* MoY₂SiO₈ in I4̄: r2SCAN shifted to the HSE06 gap onset of direct absorption at 1 per μm 3.86 eV, calculated onset above band gap 0.14 eV, onset of direct absorption at 10 per μm 3.94 eV, direct absorption at 589 nm 0.00 per μm, efficiency of an ideal solar cell 0.5 μm thick by direct absorption 0.1 %
* GaInZn₂La₂ in P3m1: r2SCAN meta-GGA wavelength (dip in reflectance) 540 nm, reflectance (dip in reflectance) 54 %
* C₁₂H₈Cl₂N₄Ni in P2₁/c: r2SCAN+rVV10 calculated band gap 2.04 eV
* Cr₃P₄O₁₄ in P2₁/c: r2SCAN+U net moment 0.48 μB per atom
* MoAcO₄ in I4₁/a: r2SCAN+U electron density of states mass 4.2 m_e, effective density of conduction states at 300 K 2.2e+20 per cm³, distance to the next conduction band of its spin 0.02 eV, hole mass 9.4 m_e, hole density of states mass 8.6 m_e, effective density of valence states at 300 K 6.4e+20 per cm³
* In₅RhPr in P4/mmm: r2SCAN meta-GGA absorption of a small sphere in water (400 to 700 nm) 14 μm²/μm³, absorption of a small sphere in water (700 to 1350 nm) 5.0 μm²/μm³
* In₄AuIrY₂ in Amm2: r2SCAN meta-GGA colour CIELAB (L*) 78, colour CIELAB (a*) 2, colour CIELAB (b*) 3, colour CIELAB (C*) 3
* Cs₃PrP₂O₈ in P3̄m1: HSE06 hybrid DFT (remark: 4f levels left out) calculated least direct gap 6.38 eV
* Sn₄Ca₅ in C2/m: r2SCAN meta-GGA elastic constant (C44) 30.7 GPa, elastic constant (C55) 30.1 GPa, elastic constant (C66) 27.9 GPa, elastic constant (C15) -4.3 GPa, elastic constant (C25) 2.9 GPa, elastic constant (C35) -11.6 GPa
* PdKF₅ in C2/c: r2SCAN meta-GGA r2SCAN gap without the coupling 1.07 eV
* ZrNd₂Se₅ in Pnma: r2SCAN meta-GGA mean Bader basin volume (Nd) 19.4 Å³, mean Bader basin volume (Zr) 13.6 Å³, mean Bader basin volume (Se) 29.0 Å³
* CaY2Pt9 in R-3m: r2SCAN meta-GGA unscreened plasma energy of free electrons 3.68 eV, least unscreened plasma energy over polarisations 2.87 eV, plasmonic quality −ε1/ε2 at 633 nm 0.30, sunlight absorbed by an opaque piece 37 %, daylight through a 10 nm film 22 %, width of hyperbolic range 0.00 eV
* In₂CdBr₄ in Pbam: r2SCAN+rVV10 mean Bader basin volume (Cd) 17.0 Å³, mean Bader basin volume (In) 32.5 Å³, mean Bader basin volume (Br) 34.4 Å³
* Ca2Pt4Ge3Bi in P-4m2: r2SCAN meta-GGA colour CIELAB (L*) 79, colour CIELAB (a*) -1, colour CIELAB (b*) 17, colour CIELAB (C*) 17
* Sn₄Ag₄Dy₃ in Immm: r2SCAN meta-GGA interband ε2 (3 eV) 20, interband ε2 (5 eV) 7.2
* LaMg2Pt4Al in R-3m: r2SCAN meta-GGA energy of formation -1.00 eV per atom
* CoCuBrCl₃ in P1: r2SCAN+U+rVV10 electrons per atom (filled shells, Cl 3p) 5.5, band centre from the valence band top (filled shells, Cl 3p) -2.39 eV
* AuPt₂PdBa₈ in P2/m: r2SCAN meta-GGA mean Bader basin volume (Ba) 42.7 Å³, mean Bader basin volume (Pd) 49.2 Å³, mean Bader basin volume (Pt) 49.5 Å³, mean Bader basin volume (Au) 54.1 Å³
* CeNpS4 in P4/mmm: r2SCAN shifted to the HSE06 gap calculated onset above band gap 0.15 eV, onset of direct absorption at 10 per μm 1.97 eV, direct absorption at 589 nm 25 per μm, efficiency of an ideal solar cell 0.5 μm thick by direct absorption 25.0 %
* PuScRa₂O₆ in Fm3̄m: r2SCAN meta-GGA mean electron mass 22.00 electron masses
* C₁₄H₁₂CuN₆O₂S₂ in P1̄: r2SCAN+rVV10 quadrupole coupling size (O) 6.38 MHz, highest NQR line (O) 1.70 MHz, field gradient Vzz (S) 20.9 ×10²¹ V/m², field gradient's asymmetry (S) 0.09, quadrupole coupling size (S) 35.1 MHz, highest NQR line (S) 17.6 MHz
* RuSr₂TlO₆ in C2/m: r2SCAN shifted to the HSE06 gap refractive index at 589 nm (at 7° from a) 2.67, refractive index at 589 nm (at 29° from b) 2.72, refractive index at 589 nm (at 49° from c) 2.75
* AlAuNi₂ in Pmmn: r2SCAN meta-GGA mean Bader basin volume (Ni) 12.6 Å³, mean Bader basin volume (Au) 20.0 Å³, mean Bader basin volume (Al) 6.0 Å³
* AlIn₂Mg₃ in Cmmm: r2SCAN meta-GGA colour CIELAB (L*) 93, colour CIELAB (a*) 0.00, colour CIELAB (b*) -2, colour CIELAB (C*) 2